Calculated properties

β-copper pyrovanadate, (0 0 1) surface, top layer Cu, then O by r2SCAN meta-GGA → empty surface states below conduction bottom 0.36 eV, tensile surface stress averaged over directions -1.2 N/m
RbCaFe4As4 (rubidium calcium iron arsenide) in #123, (0 0 1) surface, top layer half a layer of Rb, then As by r2SCAN meta-GGA → moment within spheres of topmost atoms (Fe) 2.86 μB
Ca2Sr2As2O in #139, (0 0 1) surface, top layer Sr, then As by r²SCAN+rVV10 → calculated gap at face 1.29 eV
D03 Co3Fe, dilute Si solute by r2SCAN meta-GGA (remark: it replaces Co; with a chemical potential of 0.0 eV for the replaced atom) → heat of solution from its element -1.12 eV